According to r2SCAN+rVV10, the reaction N-AlMe(OiPr)* + NH2 → N-Al(NH2)(OiPr)* + Me (ligand's substitution by a radical; following N-H* + AlMe2(OiPr) → N-AlMe(OiPr)* + CH4; the grafted Al is bonded to one N and one NH2 of the surface) on AlN(10-10), with one NH2 on each top Al and one H on each top N (0.93 nm² cell) has a d(Al–N) at the TS (bond formed) of 1.89 angstrom, a TS bond length of the Al–C bond that is cleaved of 2.77 angstrom and a lower bound on the magnitude of the imaginary frequency at the transition state of 185 cm-1.